Simulation summary

With DFT-r2SCAN, we obtain for Ba2CoSbO6 [Fm-3m] (remark: not the ground state) a volume of 13.2 Å³/atom.

With DFT (LDA), we obtain for the Mn-Fe-Ni compound MnFe2Ni3 [P4/mmm] a magnetic moment of 1.78 μB/atom.